Computed values

Calculations on an O atom (neighbours Ga at 1.82 Å (which has 3 O), Ga at 1.89 Å (4 O), Zn at 2.18 Å (4 O); 2.22 Å from the defect) at an O vacancy holding one H (charge 0; as H on metal; the missing O was bonded to 1 In, 1 Ga and 1 Zn; nearest metals Zn at 1.7 Å, In at 2.0 Å, Ga at 2.4 Å, Ga at 3.4 Å and Ga at 3.6 Å) in amorphous InGaZnO4 (cooled at 3 K/ps) with LAK on r2SCAN geometries (remark: a learned potential made the glass; this form is never the stable one in HSE06) yield a s-like net spin within the atom's PAW radius of 0.004 electrons and an α minus β p-electron population in the atom's PAW sphere of 0.082 electrons.